[PET-MAD-S 1.6 (machine-learned potential)] ZnTi2O4 in Fd-3m, -1% biaxial strain in the (111) plane: strain energy per atom = 1.520 meV/atom, average in-plane stress (tensile positive) = -2.241 GPa